Computed values

Calculations on Mn on Si's site in 4H-SiC [P63mc] (4H polytype, quasi-cubic (k) Si site, charge +1, 2 unpaired electrons, no free-carrier scattering, 1e20 defects/cm³, averaged over directions) with HSE06 (partly with r2SCAN force constants) + T-matrix and Boltzmann transport (remark: the same calculation in r2SCAN missed its lab check on dopants that give free carriers; the defect's scattering is probably a little low; leaves out scattering by the defect's spin or reorientation; from a small supercell, whose images affect the defect strongly) yield a phonon thermal conductivity at 200 K of 433 W/(m K), a phonon thermal conductivity at 400 K of 174 W/(m K) and a phonon thermal conductivity at 600 K of 115 W/(m K).